Simulation summary

Crystal  Functional  Magnetic moment [μB/atom]
C14 LaOs2  AM05  0.00